Computed values

PBEsol on rescaled r2SCAN geometries run on hexagonal ruthenium [P6₃/mmc, no. 194], freestanding 0.7 nm (101̄0) film, 6-atomic-layer slab, Ru termination on both sides, each cut 0.78 Å above the adjacent layer, 300 K, current ∥ [0001] (remark: not checked against measurements; functionals differ widely on its moments) finished: ballistic electrical conductance per unit transverse length = 13.0 G₀/nm, G_ballistic/A = 1.44 ×10¹⁵ S/m², conductance per unit cross section relative to bulk in the ballistic limit = 0.852, relative conductivity σ/σ_bulk (constant-τ approximation, same τ for both) = 0.403
DFT (r2SCAN) run on Si_Al at the metastable Σ5 (310)[001] STGB in θ-CuAl₂, substitutional at an Al site 3.1 Å from the GB plane, one solute per 0.91 nm² (remark: not checked against measurements) finished: solute binding energy relative to a substitutional site in bulk CuAl₂, negative if bound = -0.10 eV
unimolecular rate theory on CCSD(T)//PBE0-D3(BJ) run on gaseous CH3CH(CH3)CHC(CH3)CH3, partial pressure 10 Pa in 100 Pa of N₂ (remark: the same calculation in ωB97M-V missed its lab check on main-group rates; faster routes may be missing) finished: log10(k_max / s⁻¹) for total one-step unimolecular decomposition at 100 °C, with k_max an upper bound = -23.2, log10(k_max / s⁻¹) for total one-step unimolecular decomposition at 200 °C, with k_max an upper bound = -14.2, log10(k_max / s⁻¹) for total one-step unimolecular decomposition at 300 °C, with k_max an upper bound = -8.3, log10(k_max / s⁻¹) for total one-step unimolecular decomposition at 400 °C, with k_max an upper bound = -4.2, minimum possible temperature for the overall single-step unimolecular decomposition rate to reach 0.01 s⁻¹ = 470 °C
DLPNO-CCSD(T)/CBS//B3LYP-D4 plus ωB97M-V/SMD solvation run on aqueous cleavage of the Si-Si bond of Si(SiH3)(PH2)(OH)-SiH3 (a cluster model of silicon with phosphorus) by HF, 3 additional explicit waters, etchant concentration 1 mol/L, associative mechanism, alternative to the lowest-energy path located (remark: this method missed its lab check) finished: effective activation Gibbs energy at 25 °C (maximum rise above the lowest preceding minimum, reactants included) = 109.4 kJ/mol